| Compound | Space group | System | Theory | Remark | Result |
|---|---|---|---|---|---|
| rammelsbergite (nickel diarsenide) | Pnnm | biaxially strained by +2.4% in the (001) plane | LDA (VWN) | - | density of states within about 0.2 eV of the Fermi level 0.422 states/eV per atom |
| InGaAs₂ | P3m1 | - | DFT-PBE | without LO-TO splitting | highest zone-center phonon frequency 233 cm⁻¹ |
| WVO₄ | Pmn2₁ | biaxially strained by -1.5% in the (010) plane | DFT-PBE | - | volume 10.7 Å³ per atom |
| YFeBC | P4mm | - | DFT-PBEsol | - | density of states within about 0.2 eV of the Fermi level 0.673 states/eV per atom; spin polarisation near the Fermi level -54.65 %; largest spin moment on one atom 1.377 μB |